Calculated properties

When Tl2GeS3 (P-1) is calculated with a photovoltaic cell's simulation (drift-diffusion, with HSE06's gap and AMSET on r2SCAN's bands), the cell efficiency under the laser at 520 nm is 15.1 %, the fill factor under the laser at 520 nm is 51 %, the short-circuit current per watt under the laser at 520 nm is 193 mA/W and the open-circuit voltage under the laser at 520 nm is 1.52 V.
When Ag2BeSiTe4 (I-4) is calculated with a photovoltaic cell's simulation (drift-diffusion, with HSE06's gap and AMSET on r2SCAN's bands), the cell efficiency under the laser at 520 nm is 42.1 %, the fill factor under the laser at 520 nm is 85 %, the short-circuit current per watt under the laser at 520 nm is 417 mA/W and the open-circuit voltage under the laser at 520 nm is 1.18 V.
We ran a photovoltaic cell's simulation (drift-diffusion, with HSE06's gap and AMSET on r2SCAN's bands) on monoclinic Ag₂TeS₃ (Cc, monoclinic) and found that its cell efficiency under the laser at 520 nm is 51.0 %, its fill factor under the laser at 520 nm is 86 %, its short-circuit current per watt under the laser at 520 nm is 403 mA/W and its open-circuit voltage under the laser at 520 nm is 1.47 V.
We ran a photovoltaic cell's simulation (drift-diffusion, with HSE06's gap and AMSET on r2SCAN's bands) on orthorhombic ZnSnAsP (I2₁2₁2₁, orthorhombic) and found that its cell efficiency under the laser at 520 nm is 29.2 %, its fill factor under the laser at 520 nm is 82 %, its short-circuit current per watt under the laser at 520 nm is 407 mA/W and its open-circuit voltage under the laser at 520 nm is 0.88 V.